First-principles data

According to MS-PBEl, Ag3Te in Pm-3m has an average DOS within approximately ±0.2 eV of the Fermi level of 0.227 states/eV per atom and a ⟨vF⟩ of 10.61 10⁵ m/s.
At the r2SCAN meta-GGA level, Pd3Ni4 in R3m shows a unit cell dimension a of 2.649 angstrom, a unit cell dimension c of 43.91 angstrom, a ρ of 10.34 g cm⁻³, an avg. NN distance rNN of 2.528 angstrom and a shortest nearest-neighbor distance of 2.431 angstrom.